crystal	symmetry	system	theory	remark	result
VTe₂	P3̄m1	-	rVV10+SOC	-	density of electronic states g(E) within roughly 0.2 eV on either side of the Fermi level 0.878 states/eV per atom; largest local magnetic moment (spin contribution) 1.326 μ_B; magnitude of the largest atomic orbital magnetic moment 0.033 μ_B
RhCu₂In	P4/mmm	-	DFT-PBEsol	without LO-TO splitting	top zone-centre optical mode 230 cm^-1
Al₂BP₃	Imm2	+0.75% (001) biaxial strain	DFT-PBEsol	-	a-axis length 3.611 Å; b-axis lattice constant 11.02 Å; c lattice constant 5.216 Å; volumetric mass density 2.523 g cm⁻³; average distance from each atom to its closest neighbor 2.119 Å; minimum first-shell distance around Al 2.335 Å
Ba₃BeN₂O	P4/mmm	-	DFT-r2SCAN	-	orientationally averaged effective hole mass (harmonic average) 0.897 m_0
Zn2CdHgS3Se	Pm	-	vdW-DF3-opt2	-	me* 0.07 m_0
SrTaN₂	R3̄m	with the lattice vectors of CaTaN₂	DFT-HSE06	-	density of electronic states g(E) within roughly 0.2 eV on either side of the Fermi level 0.258 states/eV per atom; ⟨vF⟩ 7.120 10⁵ m/s
RuPd₂NiGe₂	P4̄m2	+1.5% uniaxial deformation along [001], cell otherwise fixed	DFT-PBEsol	-	density of electronic states g(E) within roughly 0.2 eV on either side of the Fermi level 0.799 states/eV per atom; strain energy Es 2.918 meV/atom; tension-positive uniaxial stress 4.282 GPa
Ta₆RuCo	Pm3̄	-	PET-OMat-S (machine-learned potential)	-	shear modulus (VRH average) 74.82 GPa; Hill-averaged Young's modulus 200.4 GPa; c11 372.3 GPa; c12 125.8 GPa; c44 52.93 GPa; VRH Poisson's ratio 0.339